First-principles data

1. Ca<sub>2</sub>LuReO<sub>6</sub> (P2<sub>1</sub>/c, monoclinic): DFT-r2SCAN O 2p orbital occupancy per atom 5.1, O 2p-band center vs. VBM (occupied states) -4.48 eV
2. La<sub>3</sub>IrPt<sub>2</sub>Ga<sub>3</sub> (P-62m, hexagonal): DFT-r2SCAN La 5d orbital occupancy per atom 2.1, barycentre of the filled part of the La 5d band referenced to the Fermi energy -2.78 eV, La 4f orbital occupancy per atom 0.2, barycentre of the filled part of the La 4f band referenced to the Fermi energy -2.11 eV, Ir 5d orbital occupancy per atom 8.0, barycentre of the filled part of the Ir 5d band referenced to the Fermi energy -2.57 eV
3. Pd<sub>8</sub>In<sub>2</sub>Sn (Immm, orthorhombic): DFT-r2SCAN Pd 4d orbital occupancy per atom 9.4, barycentre of the filled part of the Pd 4d band referenced to the Fermi energy -2.66 eV, In 5s orbital occupancy per atom 1.2, barycentre of the filled part of the In 5s band referenced to the Fermi energy -5.94 eV, In 5p orbital occupancy per atom 1.9, barycentre of the filled part of the In 5p band referenced to the Fermi energy -3.22 eV
4. Au<sub>8</sub>Zn<sub>3</sub>In<sub>2</sub> (Cmmm, orthorhombic): DFT-r2SCAN Au 5d orbital occupancy per atom 9.7, barycentre of the filled part of the Au 5d band referenced to the Fermi energy -4.85 eV, Zn 3d orbital occupancy per atom 10, barycentre of the filled part of the Zn 3d band referenced to the Fermi energy -7.86 eV, In 5s orbital occupancy per atom 1.4, barycentre of the filled part of the In 5s band referenced to the Fermi energy -5.65 eV
5. CaAgSn<sub>3</sub> (Cmmm, orthorhombic): DFT-r2SCAN Ag 4d orbital occupancy per atom 9.8, barycentre of the filled part of the Ag 4d band referenced to the Fermi energy -5.88 eV, Sn 5s orbital occupancy per atom 1.5, barycentre of the filled part of the Sn 5s band referenced to the Fermi energy -7.66 eV, Sn 5p orbital occupancy per atom 3.0, barycentre of the filled part of the Sn 5p band referenced to the Fermi energy -3.04 eV
6. Y<sub>2</sub>CuSn<sub>2</sub> (C2/m, monoclinic): DFT-r2SCAN Y 4d orbital occupancy per atom 2.1, barycentre of the filled part of the Y 4d band referenced to the Fermi energy -2.04 eV, Cu 3d orbital occupancy per atom 9.7, barycentre of the filled part of the Cu 3d band referenced to the Fermi energy -3.37 eV, Sn 5s orbital occupancy per atom 1.4, barycentre of the filled part of the Sn 5s band referenced to the Fermi energy -7.84 eV
7. Sc<sub>6</sub>RhPd<sub>2</sub> (Immm, orthorhombic): DFT-r2SCAN Sc 3d orbital occupancy per atom 1.8, barycentre of the filled part of the Sc 3d band referenced to the Fermi energy -1.55 eV, Rh 4d orbital occupancy per atom 8.4, barycentre of the filled part of the Rh 4d band referenced to the Fermi energy -2.66 eV, Pd 4d orbital occupancy per atom 9.3, barycentre of the filled part of the Pd 4d band referenced to the Fermi energy -3.99 eV
8. Zr<sub>6</sub>IrSn (Pm-3, cubic): DFT-r2SCAN Sn 5p orbital occupancy per atom 3.0, barycentre of the filled part of the Sn 5p band referenced to the Fermi energy -2.91 eV
9. BeGaAlSe4 (I-4): DFT-r2SCAN Ga 4s orbital occupancy per atom 1.0, Ga 4s-band center vs. VBM (occupied states) -6.87 eV, Ga 4p orbital occupancy per atom 1.7, Al 3p orbital occupancy per atom 1.6, Se 4p orbital occupancy per atom 4.5, Se 4p-band center vs. VBM (occupied states) -2.40 eV
10. C<sub>13</sub>H<sub>9</sub>ClN<sub>2</sub>O<sub>2</sub>S (P-1, triclinic): r²SCAN+rVV10 N 2p orbital occupancy per atom 3.6, N 2p-band center vs. VBM (occupied states) -4.81 eV, S 3p orbital occupancy per atom 1.6, S 3p-band center vs. VBM (occupied states) -7.59 eV, Cl 3p orbital occupancy per atom 5.1, Cl 3p-band center vs. VBM (occupied states) -3.17 eV
11. ScCu4Ga2 (R-3m): DFT-r2SCAN Sc 3d orbital occupancy per atom 1.9, barycentre of the filled part of the Sc 3d band referenced to the Fermi energy -1.82 eV, Cu 3d orbital occupancy per atom 9.7, barycentre of the filled part of the Cu 3d band referenced to the Fermi energy -3.32 eV, Ga 4s orbital occupancy per atom 1.4, barycentre of the filled part of the Ga 4s band referenced to the Fermi energy -6.84 eV
12. Na<sub>3</sub>AgU<sub>2</sub>Se<sub>6</sub> (C2/m, monoclinic): r²SCAN+rVV10 Ag 4d orbital occupancy per atom 9.9, barycentre of the filled part of the Ag 4d band referenced to the Fermi energy -3.75 eV, U 6d orbital occupancy per atom 2.4, U 5f orbital occupancy per atom 2.9, barycentre of the filled part of the U 5f band referenced to the Fermi energy -1.05 eV, Se 4p orbital occupancy per atom 4.7
13. Y4CoIn3 (P4/mmm): DFT-r2SCAN Y 4d orbital occupancy per atom 2.1, barycentre of the filled part of the Y 4d band referenced to the Fermi energy -1.86 eV, Co 3d orbital occupancy per atom 7.7, barycentre of the filled part of the Co 3d band referenced to the Fermi energy -2.12 eV, In 5s orbital occupancy per atom 1.2, barycentre of the filled part of the In 5s band referenced to the Fermi energy -5.79 eV
14. CoNi<sub>5</sub>Ga<sub>2</sub> (Pbam, orthorhombic): DFT-r2SCAN Ga 4p orbital occupancy per atom 2.5, barycentre of the filled part of the Ga 4p band referenced to the Fermi energy -4.38 eV
15. Ca<sub>6</sub>In<sub>5</sub>Al (Cmmm, orthorhombic): DFT-r2SCAN In 5s orbital occupancy per atom 1.6, barycentre of the filled part of the In 5s band referenced to the Fermi energy -5.31 eV, In 5p orbital occupancy per atom 2.7, barycentre of the filled part of the In 5p band referenced to the Fermi energy -1.60 eV, Al 3p orbital occupancy per atom 2.7, barycentre of the filled part of the Al 3p band referenced to the Fermi energy -1.50 eV
16. KTl<sub>2</sub>PuF<sub>6</sub> (P-1, triclinic): r²SCAN+U K 3p orbital occupancy per atom 6.0, K 3p-band center vs. VBM (occupied states) -13.44 eV, Tl 6s orbital occupancy per atom 1.8, Tl 6s-band center vs. VBM (occupied states) -5.14 eV, Tl 6p orbital occupancy per atom 0.4, Tl 6p-band center vs. VBM (occupied states) -5.51 eV
17. HfZn<sub>4</sub> (Imma, orthorhombic): DFT-r2SCAN Hf 5d orbital occupancy per atom 4.1, barycentre of the filled part of the Hf 5d band referenced to the Fermi energy -1.99 eV, Zn 3d orbital occupancy per atom 10, barycentre of the filled part of the Zn 3d band referenced to the Fermi energy -7.42 eV
18. magnesium metasilicate (MgSiO<sub>3</sub>) (Pbca, orthorhombic): DFT-r2SCAN Si 3p orbital occupancy per atom 0.9, Si 3p-band center vs. VBM (occupied states) -4.39 eV, O 2p orbital occupancy per atom 5.3, O 2p-band center vs. VBM (occupied states) -2.59 eV
19. PbBOF<sub>3</sub> (P2<sub>1</sub>/c, monoclinic): r²SCAN+rVV10 Pb 6s orbital occupancy per atom 1.9, Pb 6s-band center vs. VBM (occupied states) -4.27 eV, Pb 6p orbital occupancy per atom 0.7, Pb 6p-band center vs. VBM (occupied states) -3.21 eV, B 2p orbital occupancy per atom 0.9, B 2p-band center vs. VBM (occupied states) -5.67 eV
20. Ba3Fe2O5Br2 (I213): r²SCAN+U Ba 5p orbital occupancy per atom 5.9, Ba 5p-band center vs. VBM (occupied states) -11.36 eV, Fe 3d orbital occupancy per atom 5.8, Fe 3d-band center vs. VBM (occupied states) -4.74 eV, O 2p orbital occupancy per atom 5.3, O 2p-band center vs. VBM (occupied states) -2.08 eV
21. Ba<sub>6</sub>RhN<sub>2</sub>Cl<sub>3</sub> (C2/m, monoclinic): r²SCAN+rVV10 Ba 5p orbital occupancy per atom 6.0, Ba 5p-band center vs. VBM (occupied states) -12.67 eV, Rh 4d orbital occupancy per atom 9.1, Rh 4d-band center vs. VBM (occupied states) -0.87 eV, N 2p orbital occupancy per atom 4.7, N 2p-band center vs. VBM (occupied states) -0.50 eV
22. AgSbOS (P2<sub>1</sub>, monoclinic): DFT-r2SCAN O 2p orbital occupancy per atom 5.0, O 2p-band center vs. VBM (occupied states) -5.01 eV, S 3p orbital occupancy per atom 4.8, S 3p-band center vs. VBM (occupied states) -3.44 eV
23. C<sub>26</sub>H<sub>32</sub>Cl<sub>2</sub>N<sub>4</sub>NiO<sub>2</sub> (P-1, triclinic): r²SCAN+rVV10 C 2p orbital occupancy per atom 2.8, C 2p-band center vs. VBM (occupied states) -5.25 eV, O 2p orbital occupancy per atom 5.0, O 2p-band center vs. VBM (occupied states) -5.46 eV, Cl 3p orbital occupancy per atom 5.7, Cl 3p-band center vs. VBM (occupied states) -2.23 eV
24. Tl<sub>3</sub>Re<sub>2</sub>OCl<sub>10</sub> (I4/mmm, tetragonal): r²SCAN+rVV10 Tl 6s orbital occupancy per atom 2.0, Tl 6s-band center vs. VBM (occupied states) -3.84 eV, Tl 6p orbital occupancy per atom 0.5, Tl 6p-band center vs. VBM (occupied states) -3.45 eV, Re 5d orbital occupancy per atom 4.8, Re 5d-band center vs. VBM (occupied states) -3.70 eV
25. Cs<sub>2</sub>RbCeCl<sub>6</sub> (Fm-3m, cubic): r²SCAN+U Cs 5p orbital occupancy per atom 6.0, Cs 5p-band center vs. VBM (occupied states) -8.84 eV, Rb 4p orbital occupancy per atom 6.0, Rb 4p-band center vs. VBM (occupied states) -10.36 eV, Ce 5d orbital occupancy per atom 1.6, Ce 4f orbital occupancy per atom 1.2
26. Ca3La2PuN6 (C2/m): DFT-r2SCAN Pu 5f orbital occupancy per atom 4.9, Pu 5f-band center vs. VBM (occupied states) -1.65 eV, N 2p orbital occupancy per atom 4.1, N 2p-band center vs. VBM (occupied states) -1.98 eV
27. CuCoSe<sub>4</sub> (P2<sub>1</sub>/c, monoclinic): DFT-r2SCAN Cu 3d orbital occupancy per atom 9.6, barycentre of the filled part of the Cu 3d band referenced to the Fermi energy -2.66 eV, Co 3d orbital occupancy per atom 7.8, barycentre of the filled part of the Co 3d band referenced to the Fermi energy -2.05 eV, Se 4p orbital occupancy per atom 4.3, barycentre of the filled part of the Se 4p band referenced to the Fermi energy -4.25 eV
28. C<sub>13</sub>H<sub>16</sub>O<sub>4</sub>S<sub>2</sub> (P2<sub>1</sub>, monoclinic): r²SCAN+rVV10 C 2p orbital occupancy per atom 3.0, C 2p-band center vs. VBM (occupied states) -3.89 eV, H 1s orbital occupancy per atom 0.7, H 1s-band center vs. VBM (occupied states) -4.74 eV, O 2p orbital occupancy per atom 4.8, O 2p-band center vs. VBM (occupied states) -2.48 eV
29. YbPd(CO<sub>3</sub>)<sub>2</sub> (P-1, triclinic): DFT-r2SCAN C 2p orbital occupancy per atom 1.4, barycentre of the filled part of the C 2p band referenced to the Fermi energy -8.37 eV, O 2p orbital occupancy per atom 4.7, barycentre of the filled part of the O 2p band referenced to the Fermi energy -5.63 eV
30. Zn<sub>4</sub>MnTe<sub>5</sub> (Cm, monoclinic): r²SCAN+rVV10 Te 5p orbital occupancy per atom 5.0, Te 5p-band center vs. VBM (occupied states) -2.42 eV
31. Li<sub>2</sub>HgCdI<sub>6</sub> (R3, rhombohedral): r²SCAN+rVV10 Hg 5d orbital occupancy per atom 10, Hg 5d-band center vs. VBM (occupied states) -6.39 eV, Cd 4d orbital occupancy per atom 10, Cd 4d-band center vs. VBM (occupied states) -7.79 eV, I 5p orbital occupancy per atom 5.6, I 5p-band center vs. VBM (occupied states) -1.48 eV
32. KHgSbS<sub>3</sub> (C2/c, monoclinic): r²SCAN+rVV10 K 3p orbital occupancy per atom 6.0, K 3p-band center vs. VBM (occupied states) -13.06 eV, Hg 5d orbital occupancy per atom 9.9, Hg 5d-band center vs. VBM (occupied states) -6.17 eV, Sb 5s orbital occupancy per atom 1.7, Sb 5s-band center vs. VBM (occupied states) -8.42 eV